First-principles data

Compound	System	Theory	Remark	⁶⁷Zn NQCC (C_Q) [MHz]	Electric field gradient asymmetry parameter
low-density non-crystalline InGaZnO4 (mass density 4.75 g/cm³)	Zn atom (bonded to 4 O at 1.91 to 2.25 Å), quenched sample no. 8, free of defects	r²SCAN	such values missed their lab check; a learned potential made the glass	33.0	0.46